| Compound | Space group | Case | Functional | Remark | ΔE_f [eV per atom] |
|---|---|---|---|---|---|
| C6H12N4O8Ge | P-1 | - | PBEsol | doubtful: it includes the strain energy of another functional's geometry | -0.4 |
| AgCuHgGeTe4 | C2 | C2 site ordering | PET-OMat-S (machine-learned potential) | - | -0.1 |
| CaSbSe3 | R-3 | - | r2SCAN+D3(BJ) | - | -0.9 |
| Y2MnNi4As3 | P-4m2 | - | mBEEF | doubtful: it includes the strain energy of another functional's geometry | -0.8 |
| ScO2 | I4_1/amd | - | vdW-DF2 | - | -2.9 |
| HfAl2C2 | P3m1 | - | PBEsol | - | -0.2 |
| RbNa2P | Pmmn | - | HSE06 | - | -0.3 |
| Ge6Si3C | I-4m2 | - | SCAN | doubtful: it includes the strain energy of another functional's geometry | 0.3 |
| In2BPAs2 | Imm2 | - | SevenNet-l3i5 (machine-learned potential) | - | 0.1 |
| C16H12N8Te2 | P-1 | - | r2SCAN+D3(BJ)-ATM | - | 0.1 |
| Ni5ZnAl2 | Cmmm | - | HSE06 | doubtful: it includes the strain energy of another functional's geometry | -0.5 |
| HfZrV4Mo2C6 | Pm | - | PBEsol | - | -0.4 |
| Ca2AgHgAs2 | P-6m2 | - | PBEsol | - | -0.6 |
| ZrCoCu4 | F-43m | - | MACE-MPA-0 (machine-learned potential) | - | -0.1 |
| In4Ga3P6Sb | R3m | - | BLYP | doubtful: it includes the strain energy of another functional's geometry | -0.3 |
| Cs2CuAuCl2Br4 | I4/mmm | - | r2SCAN | - | -1.3 |